First-principles data

| Compound | Space group | Theory | Remark | net magnetization [μ_B/atom] |
|---|---|---|---|---|
| inverse perovskite H$_{3}$LiSr | - | r²SCAN+rVV10 | - | 0.0 |
| hexagonal InPSeSi | P6$_{3}$mc | r²SCAN+rVV10 | - | 0.0 |
| orthorhombic CdO$_{3}$Ti | Pna2$_{1}$ | DFT-r2SCAN | - | 0.0 |
| rhombohedral Al$_{3}$B | R$\bar{3}$m | DFT-r2SCAN | - | 0.0 |
| tetragonal GaPt$_{3}$Zn$_{2}$ | P4/mmm | optB86b-vdW | - | 0.0 |
| cubic AgCa$_{2}$Pt | Fm$\bar{3}$m | r²SCAN+rVV10 | - | 0.0 |
| cubic F$_{6}$KMg$_{2}$Na | Fm$\bar{3}$m | r²SCAN+rVV10 | - | 0.0 |
| tetragonal BaO$_{6}$Ta$_{4}$ | P4/mmm | DFT-r2SCAN | - | 0.0 |
| hexagonal Ag$_{2}$O$_{3}$Pd | P6$_{3}$cm | DFT-r2SCAN | - | 0.0 |
| triclinic F$_{2}$OSb | P$\bar{1}$ | HSE06+D3 | - | 0.0 |
| HfIr3H | R3m | DFT-r2SCAN | - | 0.0 |
| InI | Cmcm | r²SCAN+rVV10 | - | 0.0 |
| tetragonal Os$_{4}$Si$_{4}$SrTh | P4/mmm | DFT-r2SCAN | - | 0.0 |
| CuGaSi2N4 | Pc | r²SCAN+rVV10 | - | 0.0 |
| Cu3Zn2Ga | P3m1 | DFT-r2SCAN | - | 0.0 |
| monoclinic As$_{4}$Ca$_{4}$GaLi | Cm | DFT-r2SCAN | - | 0.0 |
| LiVWS4 | Pmma | r²SCAN+rVV10 | - | 0.0 |
| orthorhombic O$_{3}$TiTl$_{2}$ | Pnma | r²SCAN+U | - | 0.0 |
| trigonal CN$_{5}$Zr$_{6}$ | P$\bar{3}$1m | DFT-r2SCAN | - | 0.0 |
| monoclinic GaLa$_{2}$N$_{3}$ | C2/c | DFT-r2SCAN | - | 0.0 |
| Sn3Ta4O13 | R3 | DFT-r2SCAN | - | 0.0 |
| cubic B$_{48}$K$_{6}$Np | Pm$\bar{3}$m | DFT-r2SCAN | the magnetic order is undecided | 0.1 |
| tetragonal FeMn | P4/mmm | DFT-r2SCAN | - | 1.2 |
| tetragonal AuBi$_{2}$La | P4/nmm | optB86b-vdW | - | 0.0 |
| trigonal CoCs$_{2}$O$_{6}$Te | P$\bar{3}$m1 | r²SCAN+U | the magnetic order is undecided | 0.1 |
| trigonal CaN$_{3}$TiZr | P3m1 | r²SCAN+rVV10 | - | 0.0 |
| HfSeS2 | P21/m | r²SCAN+rVV10 | - | 0.0 |
| Rb3LiBr4 | C2/m | r²SCAN+rVV10 | - | 0.0 |
| orthorhombic CrNbO$_{4}$ | Pbcn | r²SCAN+U | - | 0.0 |
| monoclinic C$_{6}$La$_{2}$Sr | P2$_{1}$/c | DFT-r2SCAN | - | 0.0 |
| KMoF4 | P21/c | DFT-r2SCAN | - | 0.0 |
| cubic Nb$_{6}$SbSi | Pm$\bar{3}$ | DFT-r2SCAN | - | 0.0 |